Simulation summary

Tl3Au2Br7 (space group I4/mmm) was studied in r2SCAN+rVV10, where its R(450 nm) equals 14 %, its R(550 nm) equals 11 %, its R(633 nm) equals 19 % and its R(650 nm) equals 23 %.